- a-InGaZnO<sub>4</sub> with 6.9 surface OH sites per nm², band of the bend of OH bonded to Ga and In (one mode per cell) at the reacting site before the step O-Si(SiCl3)Cl2* + H2O → O-Si(SiCl3)Cl(OH)* + HCl (earlier: Si2Cl6 binds at O-H and loses Cl as HCl; SiCl3 = trichlorosilyl), supercell cross-section 1.2 nm²: rev-vdW-DF2 (remark: such values missed their lab check in r2SCAN+rVV10; one small patch, and a learned potential made the glass) harmonic wavenumber 959 cm-1
- bare (100) face of Ir, recoil ejection of Ir from the surface, one recoil event of 9.032 eV, momentum normal to the surface and toward the vacuum, outermost Ir held to the surface by 8 Ir–Ir bonds, 1.18 nm² cell at 0 K: r2SCAN molecular dynamics rise of the Ir (at 187.58 fs) 3.51 Å, rise of the Ir (at 247.58 fs) 4.04 Å
- rock-salt Zn<sub>0.67</sub>Mg<sub>0.33</sub>O with 12.5% Y substitution and 6.25% compensating cation vacancies (both per cation site), σ = 0, single SQS configuration, Zn<sub>23</sub>Mg<sub>16</sub>Y<sub>6</sub>O<sub>48</sub>: r2SCAN (remark: not checked against measurements) lattice constant a 4.339 Å
- amorphous phase of In-Ga-Zn-O with 10:1:1 cation stoichiometry, O atom (of a hydroxyl; neighbours Ga at 1.86 Å (which has 5 O), In at 2.24 Å (6 O); H at 0.996 Å; 1.0 Å from the defect) at interstitial H (charge +1; as a hydroxyl; nearest metals Ga at 2.4 Å, In at 2.6 Å, In at 2.8 Å, In at 2.9 Å and Zn at 3.2 Å): LAK on r2SCAN geometries (remark: such values missed their lab check; a learned potential made the glass; includes a lasting rearrangement of the glass) quadrupole coupling C_Q of ¹⁷O -5.03 MHz, field-gradient asymmetry η 0.84
- gas-phase oxidative addition MoHCp(CO)2 + SiH2Cl2 → MoH(SiH2Cl)CpCl(CO)2: transition-state theory with Eckart tunneling on ωB97M-V//ωB97X-D3(BJ) (remark: this method missed its lab check on rates; overstated, as the saddle lies below the reactants; may be far slower at low pressure) log10 of the reaction probability per collision (100 °C, high-pressure limit) -0.2, log10 of the reaction probability per collision (200 °C, high-pressure limit) -1.2, log10 of the reaction probability per collision (300 °C, high-pressure limit) -2.1, log10 of the reaction probability per collision (400 °C, high-pressure limit) -2.7
- pristine TiN(100), one impact of a neutral 25 eV Ar atom, incident along the normal, aimed at a point 0.1 Å from the highest Ti atom, on a line that passes 0.10 Å from Ti 0.2 Å below the top and 0.10 Å from N 2.2 Å below the top, slab at 0 K, at the moment of the greatest force on the projectile: r2SCAN molecular dynamics (remark: one trajectory, not a mean) force on the projectile 54.1 eV/Å, distance from the projectile to the nearest Ti atom 1.53 Å, depth of the projectile (below the host's highest atom, negative above it) -1.18 Å, kinetic energy of the projectile 2.54 eV
- amorphous phase of In-Ga-Zn-O with 2:1:3 cation stoichiometry, O atom (bonded to 1 In and 3 Zn; 3.90 Å from the defect) at an O vacancy holding one H (charge +1; as H on metal; the missing O was bonded to 1 In and 2 Zn; nearest metals Zn at 1.8 Å, In at 2.0 Å, Zn at 2.6 Å, Zn at 3.4 Å and Zn at 3.4 Å): HSE06 on r2SCAN geometries (remark: such values missed their lab check; a learned potential made the glass) quadrupole coupling C_Q of ¹⁷O -3.02 MHz
- Al(C<sub>2</sub>H<sub>5</sub>)<sub>3</sub>* → Al(C<sub>2</sub>H<sub>5</sub>)<sub>2</sub>* + C<sub>2</sub>H<sub>5</sub>* on Al/Co-terminated CoAl(110) with 17.6 Co/nm² preadsorbed, cell cross-section 0.91 nm^2: r2SCAN+rVV10//rev-vdW-DF2 (remark: the same calculation in rev-vdW-DF2 missed its lab check on clean surfaces' barriers; the energy of spin polarization is rev-vdW-DF2's; an adsorbed state may be short-lived; it may split as it lands; the barrier may be far too high, as the path may not begin at the reactant's lowest pose; the barrier may be far too high, as the top wasn't joined to the reactant; the barrier may be too low, as DFT didn't follow the whole path; no saddle, as the path falls straight to the products; the slab's lower magnetic state isn't used) energy of the proposed path's top above the adsorbed reactant 0.37 eV
- (111)-oriented bixbyite Y<sub>2</sub>O<sub>3</sub> with a clean surface, reaction Y(tfac)3* + 3 H* (on O) → Y vacancy holding 3 H + Y(tfac)3(g) (tfac = trifluoroacetylacetonate) at a top Y atom (originally bonded to 5 O), 1.94 nm^2 surface supercell: HSE06-D3(BJ)//r2SCAN+rVV10 (remark: not checked against measurements; a state may be metastable) desorption energy of the etch product 5.82 eV
- AlNi [Pm-3m, no. 221], iodine interstitial, I replaces Al, displaced Al sits on a Ni site, displaced Ni goes off-lattice (lowest-energy site), 9 Ni/6 Al neighbours: r2SCAN vibrational energy ħω of I in the fixed host (lowest of three modes) 14 meV, vibrational energy ħω of I in the fixed host (middle of three modes) 16 meV, vibrational energy ħω of I in the fixed host (highest of three modes) 16 meV
- MoSi<sub>2</sub> [I4/mmm, no. 139], 0.2 at.% Si-rich: RPBE + transition-state theory with r2SCAN vibrations (remark: the same calculation in r2SCAN missed its lab check on diffusion in compounds; may not be converged with the cell's size; a lower path may exist) Arrhenius activation energy at 300 °C of the net-transport (not tracer) diffusivity of Si (along c) 4.28 eV, log10 of the net-transport (not tracer) diffusivity of Si in cm²/s at 100 °C (along c) -56.7, log10 of the net-transport (not tracer) diffusivity of Si in cm²/s at 300 °C (along c) -36.5, log10 of the net-transport (not tracer) diffusivity of Si in cm²/s at 400 °C (along c) -30.9
- the reaction CH3CCC(CH3)O* → CH3CCCCH3* + O* on Co/Si-terminated CoSi2(110): harmonic transition-state theory on rev-vdW-DF2 (remark: this method missed its lab check on barriers; the saddle has no imaginary mode on a rigid slab) log10 of the forward rate constant in s⁻¹ (200 °C) 4.8, log10 of the forward rate constant in s⁻¹ (300 °C) 6.1, log10 of the forward rate constant in s⁻¹ (400 °C) 7.0, log10 of the backward rate constant in s⁻¹ (300 °C, per site at unit coverages) -1.5, log10 of the reaction probability per collision from the gas (300 °C) 0.0